[BEEF-vdW] HfRhAu2 (space group P4/mmm): Debye temperature derived from elastic moduli = 210.1 K